DFT results

compound, space group, functional, remark, CBM effective mass [mₑ]
triclinic Cd1 Na2 S3 Se1 Sn1, "P1, #1", PBEsol, -, 0.27
cubic In1 Ir1 Li1 Nb1, "F4̄3m, #216", TASK, -, 0.31
orthorhombic Be1 Cd1 Hg1 Se3, "Imm2, #44", PBEsol, -, 0.06
tetragonal As2 Ga4 P1 Sb1, "I4̄, #82", HSE06, -, 0.08
rhombohedral Cd3 Mg2 S2 Se3, "R3m, #160", PBEsol, -, 0.13
trigonal Cd1 Pb1 S1 Se1, "P3m1, #156", r2SCAN, doubtful, 0.24
rhombohedral Na1 Nb1 O2, "R3m, #160", vdW-DF-cx, -, 1.03
tetragonal Li1 Mg1 Rb1 S2, "I4̄m2, #119", r2SCAN, -, 0.31
rhombohedral Ca1 Hg1 I2, "R3̄m, #166", PBEsol, -, 0.85
HfZr3SSe7, P3m1, r2SCAN+D3(BJ), -, 0.55
hexagonal Au1 Br2 K1, "P6₃/mmc, #194", PBEsol, -, 0.57
monoclinic Cd2 Mg2 S1 Te5 Zn2, "C2, #5", PBEsol, -, 0.11
rhombohedral Al2 In1 N4 Sc1, "R3̄m, #166", r2SCAN, -, 0.53
rhombohedral Al1 As1 In4 P4, "R3m, #160", PBEsol, -, 0.05
tetragonal Br4 Cs2 Mg1, "I4/mmm, #139", r2SCAN, -, 0.38
tetragonal Ag2 Bi1 Ga1 Te4, "I4̄, #82", r2SCAN, -, 0.35
orthorhombic Sb2 Te3, "Fdd2, #43", PBEsol, doubtful: the gap is so narrow that the bands may be inverted, 0.13
cubic Hf1 Mg6 O8, "Fm3̄m, #225", r2SCAN+D3(BJ), -, 0.38
monoclinic Be2 Cd1 Se4 Zn1, "Pc, #7", r2SCAN+D3(BJ), -, 0.20
RbNa2As, Fm-3m, TASK, -, 0.21
tetragonal Ca1 Cd1 K2 P2, "P4̄m2, #115", r2SCAN+rVV10, -, 0.17
rhombohedral Al2 Ba1 O6 Ti1, "R3̄, #148", r2SCAN, doubtful, 2.60
orthorhombic Br1 Ga1 S1, "Pmn2₁, #31", r2SCAN+D4, -, 0.36
In3AlGa2Sb6, P31m, mBJ, -, 0.05